the reaction SiH2Cl2* → SiHCl2* + H* on Si-terminated NbSi2(10-12) precovered with 16.9 Nb per nm², 1.53 nm² cell
functional: rev-vdW-DF2
remark: the layer has a lower arrangement that the search missed; the barrier may be far too high, as the path may not begin at the reactant's lowest pose; the surface itself rearranges; the layer rearranges into a lower form than its reference; the layer is metastable; the saddle is mainly another motion than the bond's breaking; a reactant or product has no intact minimum; further bonds break past the saddle
d(Si–H) at the transition state for the bond being cleaved: 1.49 Å
ν‡ (magnitude of the imaginary frequency, fixed slab): 66 cm⁻¹
net charge on the adsorbate at the saddle point (Bader partitioning): -0.21 e
ZPE difference between transition state and initial state: 0.00 eV

the reaction SiH4* + Cl* → SiH3* + HCl* on Si-terminated Mo3Si(110) precovered with 8.9 Cl per nm², 1.35 nm² cell
functional: rev-vdW-DF2
remark: the layer rearranges into a higher form than its reference, and a lower one may exist
d(Si–H) at the transition state for the bond being cleaved: 1.93 Å
TS H···Cl distance (bond formation): 1.68 Å
ν‡ (magnitude of the imaginary frequency, fixed slab): 823 cm⁻¹
net charge on the adsorbate at the saddle point (Bader partitioning): -0.37 e
ZPE difference between transition state and initial state: -0.07 eV

the reaction SiH(CH3)3* → Si(CH3)3* + H* on Ru(0001) precovered with 5.9 Cl per nm², 1.02 nm² cell
functional: rev-vdW-DF2
d(Si–H) at the transition state for the bond being cleaved: 1.75 Å
ν‡ (magnitude of the imaginary frequency, fixed slab): 70 cm⁻¹
net charge on the adsorbate at the saddle point (Bader partitioning): 0.12 e
ZPE difference between transition state and initial state: -0.03 eV